When the Sb-on-Si defect in atomic layer 2 (site 1, next to 4 Si atoms) of the Si/amorphous Ti<sub>0.50</sub>Si<sub>0.50</sub> junction, sample 15 is calculated with a tunnelling model on r2SCAN (VASP, relaxed), the common logarithm of the specific contact resistance ρ<sub>c</sub> in Ω·cm² is -9.32.
When P for Si in plane 3 (site 1, with 4 Si as neighbours) at a contact of amorphous Ti0.50Si0.50 on Si, sample 3 is calculated with a tunnelling model on r2SCAN (VASP, relaxed), the common logarithm of the specific contact resistance ρ<sub>c</sub> in Ω·cm² is -9.43.
When the B-doped a-Ti<sub>0.50</sub>(Si,Ge)0.50 contact on Si<sub>0.5</sub>Ge<sub>0.5</sub> (wide sample 6, dopant on Ge site 6 in layer 1, coordination 1 Ti + 1 Ge + 2 Si) is calculated with a tunnelling model on HSE06 + spin-orbit coupling, the common logarithm of the specific contact resistance ρ<sub>c</sub> in Ω·cm² is -9.02.
We ran a tunnelling model on r2SCAN (VASP, unrelaxed) on Sn for Si in plane 1 (site 1, with 3 Ti, 2 Ge and 1 Si as neighbours) at a contact of amorphous Ti0.62(Si,Ge)0.38 on Si0.5Ge0.5, sample 3 and found that its common logarithm of the specific contact resistance ρ<sub>c</sub> in Ω·cm² is -8.92.
We ran a tunnelling model on r2SCAN (VASP, relaxed, spin orbit: False) on In_i in the a-Ti<sub>0.50</sub>Si<sub>0.50</sub> layer of a contact to Si (site 2, coordination 1 Ti + 6 Si, sample 4) and found that its common logarithm of the specific contact resistance ρ<sub>c</sub> in Ω·cm² is -8.64.
We ran a tunnelling model on HSE06 + spin-orbit coupling on P for Si in plane 1 (site 1, with 4 Si as neighbours) at a contact of amorphous Zr0.50Si0.50 on Si, sample 3 and found that its common logarithm of the specific contact resistance ρ<sub>c</sub> in Ω·cm² is -9.31.
When Se for Si in plane 1 (site 1, with 4 Si as neighbours) at a contact of amorphous Ni0.50Si0.50 on Si, sample 3 is calculated with a tunnelling model on HSE06 (our DFT code, unrelaxed), the common logarithm of the specific contact resistance ρ<sub>c</sub> in Ω·cm² is -9.36.
When As_Si at the a-Ti<sub>0.62</sub>(Si,Ge)0.38/Si<sub>0.5</sub>Ge<sub>0.5</sub> contact (sample 3, plane 1, site 1, neighbors: 3 Ti, 2 Ge, 1 Si) is calculated with a tunnelling model on r2SCAN (VASP, relaxed), the common logarithm of the specific contact resistance ρ<sub>c</sub> in Ω·cm² is -9.06.
We ran a tunnelling model on r2SCAN (VASP, relaxed) on the In-for-Si substitution in layer 2 of a-Hf<sub>0.50</sub>Si<sub>0.50</sub>/Si interface sample 3 (site 1, NN: 1 Hf + 4 Si) and found that its common logarithm of the specific contact resistance ρ<sub>c</sub> in Ω·cm² is -8.84.
We ran a tunnelling model on r2SCAN (VASP, relaxed) on Ga for Si in plane 2 (site 3, with 2 Ge and 2 Si as neighbours) at a contact of amorphous Ti0.50(Si,Ge)0.50 on Si0.5Ge0.5, wide sample 6 and found that its common logarithm of the specific contact resistance ρ<sub>c</sub> in Ω·cm² is -9.25.
We ran a tunnelling model on HSE06 + spin-orbit coupling on substitutional Se on Ge site 3 of plane 5, with 1 Ge and 3 Si nearest neighbors, in sample 4 of an amorphous Ti<sub>0.33</sub>(Si,Ge)0.67 contact to Si<sub>0.5</sub>Ge<sub>0.5</sub> and found that its common logarithm of the specific contact resistance ρ<sub>c</sub> in Ω·cm² is -9.40.
We ran a tunnelling model on HSE06 + spin-orbit coupling on a-Ti<sub>0.50</sub>Si<sub>0.50</sub>/Si contact sample #4 with Si-site Sn in the film (site #2, neighbors 5 × Ti, 2 × Si) and found that its common logarithm of the specific contact resistance ρ<sub>c</sub> in Ω·cm² is -9.32.